First-principles data

## ordered Hf0.5Zr0.5O2 in Pc, N–F complex (N_O–F_O), polar orthorhombic phase, Hf and Zr in alternate (001) planes, charge -1, spin 1/2, on the O site with 1 Hf and 2 Zr at a mean 2.11 Å and the O site with 2 Hf and 2 Zr at a mean 2.19 Å, about C1 symmetry, nucleus: Zr with 7 O at 2.08 to 2.21 Å, 3.31 Å from the atom with the most spin
HSE06 hybrid DFT results
remark: hardly checked against measurements for such a metal; much of the isotropic part may be the PAW potential's error; the isotropic part is numerically unsure by about 3 MHz; the orbital term is left out, and may be large; the isotropic part lacks core polarization
isotropic ⁹¹Zr hyperfine coupling a: 20.1 MHz

## monoclinic ZrO2 in P21/c, F on O's site next to Nb on Zr's site, charge +1, spin 1/2, on the O site with 3 Zr at a mean 2.09 Å, about C1 symmetry, nucleus: Zr with 7 O at 2.05 to 2.26 Å, 3.4 Å from the atom with the most spin
HSE06 hybrid DFT results
remark: hardly checked against measurements for such a metal; the isotropic part is numerically unsure by about 3 MHz; the isotropic part lacks core polarization
isotropic ⁹¹Zr hyperfine coupling a: -10.5 MHz